* WMoSeTe3 in Pmn21: rVV10 (remark: without LO-TO splitting) highest zone-center phonon 277 cm-1